crystal  space group  system  method  result  expt.
CsSnS3  P-1  -  DFT-r2SCAN  calculated lowest direct bandgap 2.207 eV  band gap 2.44 eV (triclinic)
Hf₂ZrPbO₈  P4̄2m  -  DD-PBE0  calculated lowest direct bandgap 3.831 eV; median energy of optical excitations 9.497 eV  -
InAlPAs  Cm  -  GW (G0W0 from r2SCAN)  calculated lowest direct bandgap 1.983 eV  -
NaLaIn₂I₆  R3  -4.5% uniaxial strain parallel to [0001]  DFT-HSE06  calculated lowest direct bandgap 3.643 eV; reciprocal of the direction-averaged inverse hole effective mass 1.434 m_e; ΔE vs. the undeformed cell 2.396 meV/atom; stress along the uniaxial loading direction (positive for tension) -0.352 GPa  -
ordered SrSn₀.₅Ge₀.₅P₂  I4̄  -  TASK  calculated lowest direct bandgap 2.394 eV  -
PbSrSTe  R3m  -  DD-r2SCANH+SOC  calculated lowest direct bandgap 1.938 eV  -
antiperovskite Sr3SnO  Pm-3m  -  DFT-HSE06  calculated lowest direct bandgap 0.225 eV  -
Au₃Cu₃P₂S₈  P1  -  DFT-HSE06  calculated lowest direct bandgap 2.693 eV  -
SrGe2I6  C2/m  +1% biaxial strain in the (001) plane  DFT-HSE06  calculated lowest direct bandgap 3.081 eV  -
RbAlPH  P63mc  -  HSEsol  calculated lowest direct bandgap 3.367 eV  -
TlLi2BiCl6  R-3  -  DD-r2SCANH  calculated lowest direct bandgap 5.367 eV  -
C₁₂H₈AgN₅O₃  C2  at 1.5 GPa  TASK  calculated lowest direct bandgap 2.157 eV  -
C₇H₇NO₃S  P1̄  at 2 GPa  SCAN0  calculated lowest direct bandgap 3.775 eV  -
MgHfPb2O6  F-43m  -  DD-RSH-CAM  calculated lowest direct bandgap 3.551 eV; median energy of optical excitations 8.543 eV  -
S₂I  C2/m  -  HSE06+D3(BJ)  calculated lowest direct bandgap 1.640 eV  -
C₆H₄F₈N₂O₆  P1̄  -  GW (G0W0 from HSE06)  calculated lowest direct bandgap 9.706 eV  -